| crystal | case | theory | remark | result |
|---|---|---|---|---|
| H12Si108 model of a-Si:H with 10% H | reaction Si-Si + H2S → Si-SH + H-Si of one molecule with one Si-Si bond, at one 2.45 Å bond picked for a low product, with the attacked Si bonded to 1 H and 3 Si, and the leaving Si to 4 Si at angles of 109°, 119° and 122° to the bond, in the product | r²SCAN+rVV10 | a learned potential made the glass | Bader charge on the attacked Si atom 1.13 e; Bader charge of the leaving silicon 0.61 e; AIM charge on the sulfur atom from the reactant molecule -0.66 e; partial charge (Bader) on the transferred H -0.64 e |
| Si46N32C26H28 model of a-SiCN:H at 21 at% H | reaction Si-H + HBr → Si-Br + H2 of one molecule with one Si-H bond, at one 1.49 Å bond picked for a low transition state, with the attacked Si bonded to H at 1.49, N at 1.81, C at 1.94 and C at 2.13 Å, and the leaving H to 1 Si, with the molecule beside it, before it reacts | r²SCAN+rVV10 | the glass is a bond-switching model | Bader charge on the attacked Si atom 2.62 e; Bader charge of the leaving hydrogen -0.67 e; AIM charge on the bromine atom from the reactant molecule -0.25 e; partial charge (Bader) on the transferred H 0.22 e |
| borophosphosilicate glass with three B and two P to 14 Si (modelled as Si28B6P4O75) | reaction Si-O + H2S → Si-SH + H-O of one molecule with one Si-O bond, at one 1.62 Å bond picked as typical, with the attacked Si bonded to 4 O, and the leaving O to 2 Si at an angle of 143° to the bond, at the transition state | r²SCAN+rVV10 | the glass is a bond-switching model | Bader charge on the attacked Si atom 3.14 e; Bader charge of the leaving oxygen -1.50 e; AIM charge on the sulfur atom from the reactant molecule -0.57 e; partial charge (Bader) on the transferred H 0.63 e |